Calculated properties

Within r2SCAN, HfZrCoCu (Amm2) is found to have a first-neighbor distance r(Co–Cu) of 2.64 Å, a first-neighbor distance r(Hf–Co) of 2.69 Å and a first-neighbor distance r(Zr–Cu) of 2.71 Å.

Na₃Ca₂PuO₆ (C2/m) was studied in r2SCAN+U, where its first-neighbor distance r(Pu–O) equals 2.14 Å, its first-neighbor distance r(Ca–O) equals 2.35 Å and its first-neighbor distance r(Na–O) equals 2.44 Å.